Computed values

YCoAl2 (Cmcm), +1.5% uniaxial strain along [100] by PET-OMat-S (machine-learned potential) -> elastic strain energy 0.957 meV/atom, tension-positive uniaxial stress 1.183 GPa
LiAuH2 (R-3m), -2% uniaxial strain along [11-20] by MACE-MPA-0 (machine-learned potential) -> elastic strain energy 0.417 meV/atom, tension-positive uniaxial stress -0.592 GPa
HgZn4SSe4 (R3m), -1% biaxial strain parallel to (10-10) by DFT-r2SCAN -> elastic strain energy 1.600 meV/atom, average in-plane stress (tensile positive) -1.109 GPa
Zn6TiO8 (Fm-3m), under uniaxial strain of +1.5% in the [111] direction by WC -> elastic strain energy 1.229 meV/atom, tension-positive uniaxial stress 2.732 GPa
ScO2 (C2/m), under uniaxial strain of +3% in the [100] direction, other dimensions fixed by DFT-r2SCAN -> elastic strain energy 10.27 meV/atom, tension-positive uniaxial stress 10.15 GPa
K2Na2OSe (P4mm), under biaxial strain of +1.6% in the (100) plane, other dimensions fixed by DFT-PBEsol -> elastic strain energy 2.335 meV/atom, average in-plane stress (tensile positive) 1.008 GPa
Mo2S2SeTe (Cm), +2% biaxial strain in the (100) plane by rVV10 -> elastic strain energy 9.968 meV/atom, average in-plane stress (tensile positive) 3.712 GPa
TaNbCo2Si2 (P-4m2), -0.75% biaxial strain parallel to (001) by r2SCAN+rVV10 -> elastic strain energy 2.208 meV/atom, average in-plane stress (tensile positive) -3.222 GPa